## organosilicate glass (SiCOH) with one methyl group to each Si (modelled as Si22C22O33H66), one H2 molecule, at one cell's lowest site, centred 2.37 Å from the nearest atom of the undisturbed glass, closest contact H to H 2.50 Å, at rest
r²SCAN+rVV10 results
remark: the glass is a bond-switching model
QTAIM charge of the molecule: 0.00 e
separation of the bonded atoms in the molecule: 0.745 Å
maximum displacement d_max of any glass atom: 0.28 Å
glass strain energy: 0.01 eV

## hydrogenated amorphous silicon carbonitride (a-SiCN:H, 21 at.% H, Si46N32C26H28 cell), one CO molecule, lowest-energy interstitial site of one cell, centre 2.65 Å from the nearest pristine host atom, shortest contact with the host C···H 2.53 Å, static configuration
r²SCAN+rVV10 results
remark: the glass is a bond-switching model; for the intact gas, which may also react with the glass
QTAIM charge of the molecule: -0.01 e
separation of the bonded atoms in the molecule: 1.136 Å
maximum displacement d_max of any glass atom: 0.10 Å
glass strain energy: 0.01 eV